DFT results

[LAK on r2SCAN geometries] underdense amorphous InGaZnO4 of density 5.53 g/cm³, In atom (neighbours O at 2.05, 2.07, 2.11 and 2.12 Å; nearest metal Zn at 3.09 Å; 2.28 Å from the defect) at an O vacancy (charge +1; the missing O was bonded to 1 In, 1 Ga and 2 Zn; nearest metals Ga at 1.8 Å, Zn at 2.0 Å, In at 2.3 Å, Zn at 2.6 Å and Ga at 3.5 Å) (remark: a learned potential made the glass; this form is never the stable one in HSE06): atomic s spin population ρs in the PAW sphere = 0.012 electrons, spin-up minus spin-down p occupancy of the atom's PAW sphere = 0.004 electrons, on-site d spin population (PAW sphere) = 0.005 electrons
[LAK on r2SCAN geometries] amorphous indium gallium zinc oxide with an atomic ratio of In:Ga:Zn = 1:3:6, In atom (neighbours O at 2.04, 2.09, 2.18, 2.18 and 2.42 Å; nearest metal Ga at 3.04 Å; 5.27 Å from the defect) at an O vacancy holding one H (charge 0; as H on metal; the missing O was bonded to 2 In, 1 Ga and 1 Zn; nearest metals In at 1.9 Å, Zn at 2.0 Å, Ga at 2.6 Å, In at 2.6 Å and Zn at 3.0 Å) (remark: a learned potential made the glass; this form is never the stable one in HSE06): atomic s spin population ρs in the PAW sphere = 0.003 electrons, spin-up minus spin-down p occupancy of the atom's PAW sphere = 0.004 electrons, on-site d spin population (PAW sphere) = 0.007 electrons